DFT results

formula  symmetry  case  functional  result
IGZO (InGaZnO4)  -  lattice O atom given an initial recoil energy, Ga/Zn-ordered layered cell with b shortest and c longest, coordinated by 2 Ga and 2 Zn, 182-atom cell, 0 K, kick direction [0.39 -1 -0.17], 62° off the closest bond direction, missing the O atom 4.2 Å downrange by 0.5 Å  r2SCAN molecular dynamics  max. KE of any other atom (E_PKA = 11.9 eV) 0.8 eV; max. KE of any other atom (E_PKA = 13.1 eV) 0.6 eV
MoS2  -  recoiling S atom, 2H polytype, bonded to 3 Mo, 150-atom cell at 0 K, at r2SCAN+rVV10's lattice, kicked about 3° off [0001], 47° from pointing at a bonded neighbour, on a line that passes 0.2 Å from the S atom 3.1 Å ahead  r2SCAN molecular dynamics  max. KE of any other atom (E_PKA = 32.6 eV) 17.2 eV; max. KE of any other atom (E_PKA = 35.7 eV) 20.6 eV
gallium antimonide (GaSb)  F-43m  lattice Ga atom given an initial recoil energy, 4-fold coordinated by Sb, 144 atoms in the cell, 0 K, knock-on direction ≈3° from [110] and 38° from an outward bond vector, Ga atom 4.3 Å ahead and 0.2 Å off that line  r2SCAN molecular dynamics  max. KE of any other atom (E_PKA = 6.91 eV) 1.4 eV; max. KE of any other atom (E_PKA = 7.57 eV) 1.5 eV; max. KE of any other atom (E_PKA = 8.29 eV) 1.6 eV